Relaxed structures from a DFT study of the reaction O2* → 2 O* on Ir(111) precovered with 1.2 (Cp) per nm²

They can include metastable forms and reference structures, such as a clean host or a free molecule. Learned potentials proposed many of the starting structures, and made any amorphous part.

A slab (C10H10Ir150), relaxed in rev-vdW-DF2 with the first 100 atoms held:
170
Lattice="13.643 0 0 -6.8215 11.8152 0 0 0 27.5" pbc="T T F"
Ir 1.364 0.788 6
Ir 4.093 0.788 6
Ir 6.821 0.788 6
Ir 9.55 0.788 6
Ir 12.279 0.788 6
Ir 0 3.151 6
Ir 2.729 3.151 6
Ir 5.457 3.151 6
Ir 8.186 3.151 6
Ir 10.914 3.151 6
Ir -1.364 5.514 6
Ir 1.364 5.514 6
Ir 4.093 5.514 6
Ir 6.822 5.514 6
Ir 9.55 5.514 6
Ir -2.729 7.877 6
Ir 0 7.877 6
Ir 2.729 7.877 6
Ir 5.457 7.877 6
Ir 8.186 7.877 6
Ir -4.093 10.24 6
Ir -1.364 10.24 6
Ir 1.364 10.24 6
Ir 4.093 10.24 6
Ir 6.822 10.24 6
Ir 0 0 8.228
Ir 2.729 0 8.228
Ir 5.457 0 8.228
Ir 8.186 0 8.228
Ir 10.914 0 8.228
Ir -1.364 2.363 8.228
Ir 1.364 2.363 8.228
Ir 4.093 2.363 8.228
Ir 6.822 2.363 8.228
Ir 9.55 2.363 8.228
Ir -2.729 4.726 8.228
Ir 0 4.726 8.228
Ir 2.729 4.726 8.228
Ir 5.457 4.726 8.228
Ir 8.186 4.726 8.228
Ir -4.093 7.089 8.228
Ir -1.364 7.089 8.228
Ir 1.364 7.089 8.228
Ir 4.093 7.089 8.228
Ir 6.821 7.089 8.228
Ir -5.457 9.452 8.228
Ir -2.729 9.452 8.228
Ir 0 9.452 8.228
Ir 2.729 9.452 8.228
Ir 5.457 9.452 8.228
Ir 0 1.575 10.456
Ir 2.729 1.575 10.456
Ir 5.457 1.575 10.456
Ir 8.186 1.575 10.456
Ir 10.914 1.575 10.456
Ir -1.364 3.938 10.456
Ir 1.364 3.938 10.456
Ir 4.093 3.938 10.456
Ir 6.822 3.938 10.456
Ir 9.55 3.938 10.456
Ir -2.729 6.301 10.456
Ir 0 6.301 10.456
Ir 2.729 6.301 10.456
Ir 5.457 6.301 10.456
Ir 8.186 6.301 10.456
Ir -4.093 8.665 10.456
Ir -1.364 8.665 10.456
Ir 1.364 8.665 10.456
Ir 4.093 8.665 10.456
Ir 6.821 8.665 10.456
Ir -5.457 11.027 10.456
Ir -2.729 11.027 10.456
Ir 0 11.027 10.456
Ir 2.729 11.027 10.456
Ir 5.457 11.027 10.456
Ir 1.364 0.788 12.684
Ir 4.093 0.788 12.684
Ir 6.821 0.788 12.684
Ir 9.55 0.788 12.684
Ir 12.279 0.788 12.684
Ir 0 3.151 12.684
Ir 2.729 3.151 12.684
Ir 5.457 3.151 12.684
Ir 8.186 3.151 12.684
Ir 10.914 3.151 12.684
Ir -1.364 5.514 12.684
Ir 1.364 5.514 12.684
Ir 4.093 5.514 12.684
Ir 6.822 5.514 12.684
Ir 9.55 5.514 12.684
Ir -2.729 7.877 12.684
Ir 0 7.877 12.684
Ir 2.729 7.877 12.684
Ir 5.457 7.877 12.684
Ir 8.186 7.877 12.684
Ir -4.093 10.24 12.684
Ir -1.364 10.24 12.684
Ir 1.364 10.24 12.684
Ir 4.093 10.24 12.684
Ir 6.822 10.24 12.684
Ir 8.185 0.013 14.915
Ir 10.912 0.017 14.908
Ir 6.837 2.347 14.921
Ir 1.365 2.36 14.897
Ir 4.098 2.356 14.895
Ir 9.549 2.358 14.918
Ir 12.264 2.35 14.913
Ir -0.007 4.726 14.899
Ir 2.73 4.723 14.893
Ir 5.465 4.721 14.898
Ir 8.196 4.718 14.908
Ir 10.908 4.723 14.912
Ir -4.086 7.099 14.911
Ir -1.368 7.105 14.912
Ir 1.359 7.089 14.889
Ir 4.095 7.087 14.89
Ir 6.831 7.087 14.893
Ir -5.44 9.438 14.921
Ir -2.728 9.448 14.919
Ir -0.014 9.442 14.92
Ir 2.725 9.459 14.901
Ir 5.459 9.454 14.897
Ir -6.821 11.814 14.897
Ir -4.084 11.804 14.906
Ir -1.361 11.807 14.906
Ir 0.02 1.569 17.077
Ir 2.725 1.591 17.081
Ir 5.436 1.584 17.079
Ir 1.372 3.942 17.083
Ir 4.084 3.942 17.077
Ir -1.325 3.957 17.062
Ir 6.784 3.96 17.064
Ir 9.549 3.967 17.15
Ir -2.722 6.275 17.056
Ir 0.028 6.288 17.073
Ir 2.734 6.298 17.078
Ir 5.45 6.301 17.079
Ir 8.157 6.298 17.074
Ir 1.387 8.646 17.077
Ir 4.092 8.656 17.082
Ir 6.795 8.653 17.079
Ir -5.489 11.046 17.059
Ir 0.014 11.03 17.061
Ir 2.735 10.983 17.055
Ir 5.471 11.013 17.072
Ir -2.731 11.059 17.149
Ir 8.158 1.574 17.268
Ir 10.946 1.57 17.267
Ir -4.127 8.658 17.267
Ir -1.335 8.656 17.274
C 9.554 3.379 19.197
C -2.731 10.468 19.197
C 8.813 1.103 19.315
C 10.302 1.103 19.314
C 8.37 2.469 19.276
C 10.741 2.471 19.274
C -3.481 8.194 19.314
C -1.992 8.189 19.317
C -3.918 9.562 19.273
C -1.548 9.556 19.278
H 10.877 0.285 19.749
H 7.413 2.808 19.674
H 11.698 2.811 19.671
H -4.875 9.905 19.67
H -0.592 9.889 19.683
H 8.243 0.284 19.756
H 9.553 4.267 19.84
H -4.06 7.38 19.754
H -1.419 7.37 19.754
H -2.732 11.362 19.832
